Simulation summary

HSE06 on r2SCAN geometries predicts that an O atom (bonded to 4 Zn; 3.15 Å from the defect) at an O vacancy holding one H (charge -1; as H on metal; the missing O was bonded to 1 Ga and 3 Zn; nearest metals Ga at 1.7 Å, Zn at 1.8 Å, Zn at 2.3 Å, Zn at 2.6 Å and Zn at 3.1 Å) in amorphous oxide of Ga and Zn in the atomic ratio 1:5 (remark: such values missed their lab check; a learned potential made the glass; it may ionize in a larger cell; metals trap two of the electrons, and in HSE06 such forms are almost never as stable as charge +1) has a quadrupole coupling C_Q of ¹⁷O of 3.00 MHz.
DD-r2SCAN gives Mg on Hf's site next to Ti on Hf's site in HfZrO4 (Pc) (an ordered alloy, in its lowest form at each charge) (remark: the pair may not be bound; the supercell may bias an open shell's anisotropy; not checked against measurements) a lowest principal value of the elastic dipole (positive if it expands the crystal) (charge -3, Fermi level at the valence band top) of -2.2 eV, a middle principal value of the elastic dipole (positive if it expands the crystal) (charge -3, Fermi level at the valence band top) of 7.1 eV and a highest principal value of the elastic dipole (positive if it expands the crystal) (charge -3, Fermi level at the valence band top) of 8.4 eV.
HSE06 predicts that C on O's site next to Ga on Al's site in alpha-Al2O3 (R-3c) (charge +1, spin 1/2, about C1 symmetry, nucleus: O with 1 C at 1.52 Å and 3 Al at 1.86 to 2.08 Å, 1.52 Å from the atom with the most spin) (remark: this charge is never the stable one) has a net p spin on the atom (in its PAW sphere) of 0.022 electrons.
rev-vdW-DF2 predicts that an ordered monolayer of the thiol C6HF5S (R-SH → RS* + ½ H2, R = pentafluorophenyl) on pristine Mo(110) (surface density 3.58 molecules per nm², 2 in each cell) has a mean number of bonds to the surface of 3 per molecule and a mean bond length from the molecule's S to the surface's Mo of 2.47 Å.
PBE0-D3(BJ)//ωB97X-D3(BJ) predicts that the pre-reactive complex of the abstraction Al(CH3)3 + CF3 → Al(CH2)(CH3)2 + CHF3 in the gas phase (in the doublet electronic state) (remark: not checked against measurements) has an enthalpy at 298 K relative to the separated reactants of -13.3 kJ/mol.
harmonic transition-state theory on optB88-vdW//rev-vdW-DF2 gives the conversion of the adsorbed copper complex Cu(dmap)2 into Cu(CH3N(CH3)CH2CH(CH2)O)(dmap)* + H* on Al-terminated θ-CuAl2(001) bearing 2.7 CH3CH(CH2)CH3 per nm² (1.83 nm² cell, dmap: 1-dimethylamino-2-propoxide) (remark: the same calculation in rev-vdW-DF2 missed its lab check on clean surfaces' barriers; the surface itself rearranges; the layer rearranges into a higher form than its reference, and a lower one may exist; the search may have missed a lower arrangement of the layer; any barrier to entering the layer is left out; may be too fast, as any rise to the separated fragments isn't counted) a log10 of the reaction probability per collision from the gas (300 °C, if the layer doesn't block it) of 0.0.
r2SCAN+rVV10 predicts that one H2 molecule in amorphous Y2Si2O7 (at one cell's lowest site, centred 2.49 Å from the nearest atom of the undisturbed glass, closest contact H to O 2.18 Å, at rest) (remark: a learned potential made the glass) has a Bader charge of the molecule of -0.01 e, a bond length in the molecule of 0.752 Å, a largest displacement of an atom of the glass of 0.06 Å and a strain energy of the glass of 0.01 eV.
ωB97X-D3(BJ) gives the gas-phase ligand exchange MoHCp(CO)3 + SiH2Cl2 → MoCpCl(CO)3 + SiH3Cl a Mo-Cl distance (new bond in the first product) of 2.48 Å, a Mo-Cl Mayer bond order (new bond in the first product) of 0.94, a Hirshfeld charge on the Mo in the first product of 0.35 e, a Si-H distance (new bond in the second product) of 1.48 Å, a Si-H Mayer bond order (new bond in the second product) of 0.95 and a Hirshfeld charge on the Si in the second product of 0.34 e.
r2SCAN on r2SCAN+rVV10 geometries predicts that an m-HfO2 (100) slab in vacuum (P21/c, 6 cation layers) (both surfaces substituted, each with 1 × (3 O → 2 N) per 27 Å²) (remark: not checked against measurements) has a magnitude of the difference between its faces' vacuum levels of 0.00 eV.
r²SCAN predicts that the B–vacancy complex in Ta (Im-3m, cubic) (boron with 9 Ta in its first coordination shell) (remark: rough, from a coarse k-mesh) has a relaxation volume of -8.3 Å³.
HSE06 predicts that phosphorus substituting for oxygen in rhombohedral YOF (R-3m, rhombohedral) (remark: the host's gap may be too narrow; not checked against measurements) has a transition level above valence band (+5/+1) of 3.04 eV and a transition level below conduction band (+5/+1) of 3.59 eV.
G0W0@ωB97X-D3(BJ)//ωB97X-D3(BJ) gives gaseous Ta(NtBu)F2 (name: (tert-butylimido)difluorotantalum) (remark: not checked against measurements) a binding energy of occupied level 1 (counted from the highest, with levels of like energy grouped) of 8.4 eV, a binding energy of occupied level 2 (counted from the highest, with levels of like energy grouped) of 9.5 eV, a binding energy of occupied level 3 (counted from the highest, with levels of like energy grouped) of 9.9 eV, a binding energy of occupied level 4 (counted from the highest, with levels of like energy grouped) of 12.3 eV, a binding energy of occupied level 5 (counted from the highest, with levels of like energy grouped) of 12.6 eV and a binding energy of occupied level 6 (counted from the highest, with levels of like energy grouped) of 13.2 eV.